Simulation summary

Calculations on Au6PdMg(100) surface in I4/mmm, tetragonal (8.0 Å film) with r2SCAN yield an average nearest-neighbor distance of 2.803 angstrom, a slab thickness between the outermost nuclei of 6.050 angstrom and a minimum atomic pair distance r_min of 2.757 angstrom.
With PBEsol, we obtain for the (101) surface of paratellurite (tellurium(IV) oxide) (4.1 Å film) an average nearest-neighbor distance of 1.912 angstrom, a slab thickness between the outermost nuclei of 3.231 angstrom and a minimum atomic pair distance r_min of 1.893 angstrom.
Calculations on WNb(111) surface in Fd-3m, cubic (7.4 Å film) with r2SCAN yield an average nearest-neighbor distance of 2.672 angstrom, a slab thickness between the outermost nuclei of 6.221 angstrom and a minimum atomic pair distance r_min of 2.648 angstrom.
Calculations on ZnCdMgSe3(10-10) surface in P63mc, hexagonal (7.2 Å film) with HSE06 yield an average nearest-neighbor distance of 2.487 angstrom, a slab thickness between the outermost nuclei of 5.487 angstrom and a minimum atomic pair distance r_min of 2.349 angstrom.